First-principles data

- FeTeSe in Pmn21, -1.5% uniaxial strain along [010]: GGA-PBEsol lowest ω_opt(Γ) (< 0 if imaginary) 124.3 cm-1
- Ru3Ga in I4/mmm: PET-OMat-S (machine-learned potential) lowest ω_opt(Γ) (< 0 if imaginary) 113.0 cm-1
- hcp V in P63/mmc: DFT-LDA lowest ω_opt(Γ) (< 0 if imaginary) -126.1 cm-1
- W2Ni in I4/mmm: GGA-PBEsol lowest ω_opt(Γ) (< 0 if imaginary) 116.5 cm-1
- Ba2HfSi2O8 in P4bm: MACE-MPA-0 (machine-learned potential) lowest ω_opt(Γ) (< 0 if imaginary) 29.67 cm-1
- Ta5TiN3 in Cm: MACE-MPA-0 (machine-learned potential) lowest ω_opt(Γ) (< 0 if imaginary) 98.48 cm-1
- wurtzite InN, -0.75% biaxial strain in the (0001) plane: PET-OMat-S+D3(BJ) (machine-learned potential) lowest ω_opt(Γ) (< 0 if imaginary) 83.47 cm-1
- Sn3Ge2Si in P3m1: MACE-MPA-0 (machine-learned potential) lowest ω_opt(Γ) (< 0 if imaginary) 41.06 cm-1
- TiAlC2 in P4/mmm: GGA-PBE lowest ω_opt(Γ) (< 0 if imaginary) 215.7 cm-1
- GaAl2P3 in P3m1: GGA-PBEsol lowest ω_opt(Γ) (< 0 if imaginary) 80.12 cm-1, mean electronic dielectric constant ε_∞ 9.047
- GaInN2 in P3m1: MACE-MPA-0 (machine-learned potential) lowest ω_opt(Γ) (< 0 if imaginary) 101.5 cm-1
- Sb2S3 in R-3m, +1.5% biaxial strain in the (0001) plane, other dimensions held: DFT-LDA lowest ω_opt(Γ) (< 0 if imaginary) 59.53 cm-1